Computed values

* (110)-oriented PdAu₂Sn₂Sb₂ surface (C2/m, no. 12), d_slab = 3.9 Å: HISS+SOC (remark: doubtful: it includes the strain energy of another functional's geometry) surface energy 0.6 J/m²
* (100)-oriented Sr₂Cu₂CoO₂S₂ surface (I4/mmm, no. 139), d_slab = 7.6 Å: HSE06 (remark: doubtful: it includes the strain energy of another functional's geometry) surface energy 0.7 J/m²